Computed values

## cubic ordered InAs0.25P0.75 in P-43m, neutral missing In atom, in the indium-rich limit
r2SCAN+rVV10 results
unrelaxed defect formation energy: 4.79 eV

## orthorhombic barium silver gold oxide (Ba4AgAuO6) in Cmcm, N-for-O substitution, atomic position 8e: 0.15, 0, 0
DD-RSH-CAM results
charge-state transition level (+/2+) referenced to the VBM: 0.25 eV
charge-state transition level (+/2+) under the CBM: 3.69 eV
charge-state transition level (0/+) referenced to the VBM: 1.55 eV
charge-state transition level (0/+) under the CBM: 2.39 eV
charge-state transition level (-/0) referenced to the VBM: 2.11 eV
charge-state transition level (-/0) under the CBM: 1.84 eV